| formula | system | theory | remark | result |
|---|---|---|---|---|
| O vacancy complexed with NH near the m-HfO2(001)/a-SiO2 heterointerface | 6.2 Å into the amorphous SiO2 from interface 1 | r2SCAN | one site in one model; includes a wider rearrangement of the stack; not checked against measurements | binding energy (positive if bound) relative to a free NH radical (Fermi level at the VBM of monoclinic HfO2) 2.98 eV |
| a regular As-As bond with added NH near the interface of Al2O3 on As-terminated GaAs(001) | 1.0 Å into the GaAs from interface 1, the upper As-terminated (001) face of GaAs against Al2O3 | HSE06 | one site in one model; a lower structure may be missing; the passivant doesn't stay bonded at the defect; includes a wider rearrangement of the stack; not checked against measurements | BE relative to a free NH radical (positive = bound), charge state -1 initial and final 5.00 eV; binding energy (positive if bound) relative to a free NH radical, Fermi level at the VBM of GaAs 3.46 eV; E_bind (gas-phase NH radical reference, >0 = bound), E_F at midgap of GaAs 4.47 eV; NH dissociation energy to the free NH radical, Fermi level at the conduction-band edge of GaAs 5.72 eV |